Task: estimate the r2SCAN+rVV10 result for amorphous B60N40 (ρ = 2.316 g/cm³) (remark: a learned potential made the glass; the Young's modulus, mean coordination and mean bond length missed their lab checks).
Answer: hydrostatic stress (compression positive) -0.512 GPa